formula & space group & case & theory & calculated maximum gap around the Fermi energy [eV] & calculated energy separation between the highest filled and lowest empty states [eV] & expt. \\
\hline
SnCa₂O₄ & Pbam & substitutional carbon impurity at the oxygen site (5-fold site), 1/32 substitution & DFT (PBEsol) & 0.985 & 0.985 & undoped SnCa2O4 (Pbam): band gap = 5.05 eV \\